First-principles data

[harmonic transition-state theory on RPBE//rev-vdW-DF2] SiH2F* → SiH2* + F* on the Ni/Si-terminated NiSi(010) surface (lattice parameters b < a < c) (remark: a bond is so stretched that an adsorbate may be little more than its pieces): log10 of the rate constant of the forward reaction in s⁻¹ at 200 °C = 8.4, log10 of the rate constant of the forward reaction in s⁻¹ at 300 °C = 9.1, log10 of the rate constant of the forward reaction in s⁻¹ at 400 °C = 9.7
[harmonic transition-state theory on optB88-vdW//rev-vdW-DF2] the reaction MoOI* → MoI* + O* on Si-terminated Mo5Si3(110) (remark: the same calculation in rev-vdW-DF2 missed its lab check on barriers): log10 of the rate constant of the forward reaction in s⁻¹ at 200 °C = 7.4, log10 of the rate constant of the forward reaction in s⁻¹ at 300 °C = 8.3, log10 of the rate constant of the forward reaction in s⁻¹ at 400 °C = 9.0, log10 of the backward rate constant in site⁻¹ s⁻¹ at 300 °C and unit coverages = 7.9
[harmonic transition-state theory on r2SCAN+rVV10//rev-vdW-DF2] the reaction SiCl3F* → SiCl2F* + Cl* on Si/Ti-terminated Ti5Si3(0001) (remark: the same calculation in rev-vdW-DF2 missed its lab check on barriers; run without spin, with rev-vdW-DF2's change with spin added; the program warned about an electronic state; the barrier may be too low, as DFT didn't follow the whole path): log10 of the rate constant of the forward reaction in s⁻¹ at 200 °C = 12.2, log10 of the rate constant of the forward reaction in s⁻¹ at 300 °C = 12.2, log10 of the rate constant of the forward reaction in s⁻¹ at 400 °C = 12.2, log10 of the backward rate constant in site⁻¹ s⁻¹ at 300 °C and unit coverages = -6.0, base-10 logarithm of the reactive sticking coefficient at 300 °C = 0.0
[harmonic transition-state theory on RPBE//rev-vdW-DF2] reaction Mo(cyclo[CCHCHCHCHCH])(C6H6)* → Mo(C6H6)* + cyclo[CCHCHCHCHCH]* on Mo/Si-terminated tetragonal MoSi2(110): log10 of the rate constant of the forward reaction in s⁻¹ at 200 °C = 5.6, log10 of the rate constant of the forward reaction in s⁻¹ at 300 °C = 6.9, log10 of the rate constant of the forward reaction in s⁻¹ at 400 °C = 7.8, log10 of the backward rate constant in site⁻¹ s⁻¹ at 300 °C and unit coverages = 8.6